First-principles data

Calculations on chromium at the titanium position in anatase (titanium(IV) oxide) with DD-RSH-CAM (remark: this charge state isn't settled) yield a shortest Cr–O bond length, q = +3 of 1.70 angstrom, an off-center distance of the Cr dopant, charge state +3 of 0.25 angstrom, a shortest Cr–O bond length, q = +1 of 1.75 angstrom, an off-center distance of the Cr dopant, charge state +1 of 0.17 angstrom, a shortest Cr–O bond length, q = 0 of 1.77 angstrom and an off-center distance of the Cr dopant, charge state 0 of 0.07 angstrom.
With DD-RSH-CAM, we obtain for an interstitial chromium atom in cuprite dicopper oxide (remark: the guest may have taken a host atom's site; this charge state isn't settled) a shortest Cr–O bond length, q = +2 of 1.91 angstrom and a shortest Cr–O bond length, q = +1 of 1.92 angstrom.
Calculations on Cr on Hf's site in HfZrO4 [P21] (an ordered alloy) with HSE06 yield a shortest Cr–O bond length, q = +2 of 1.58 angstrom, an off-center distance of the Cr dopant, charge state +2 of 0.25 angstrom, a shortest Cr–O bond length, q = +1 of 1.59 angstrom, an off-center distance of the Cr dopant, charge state +1 of 0.31 angstrom, a shortest Cr–O bond length, q = 0 of 1.78 angstrom and an off-center distance of the Cr dopant, charge state 0 of 0.26 angstrom.
Calculations on chromium at the titanium position in rhombohedral barium titanium oxide with HSE06 (remark: this charge state isn't settled) yield a shortest Cr–O bond length, q = +2 of 1.65 angstrom, an off-center distance of the Cr dopant, charge state +2 of 0.19 angstrom, a shortest Cr–O bond length, q = +1 of 1.72 angstrom, an off-center distance of the Cr dopant, charge state +1 of 0.17 angstrom, a shortest Cr–O bond length, q = 0 of 1.77 angstrom and an off-center distance of the Cr dopant, charge state 0 of 0.05 angstrom.